Calculated properties

Within DFT-PBEsol, NaRhS2 in R-3m is found to have a mean electron effective mass of 0.35 electron masses.
Within optB86b-vdW, BeMg$_3$S$_2$Te$_2$ in R3m, rhombohedral is found to have a mean electron effective mass of 0.25 electron masses.
ordered PbCdS$_{0.5}$Se$_{1.5}$ in Pm, monoclinic was studied in DFT-PBEsol (remark: doubtful), where its mean electron effective mass equals 0.20 electron masses.
Within DFT-PBEsol, MgGa$_2$HfO$_6$ in R3, rhombohedral is found to have a mean electron effective mass of 0.36 electron masses.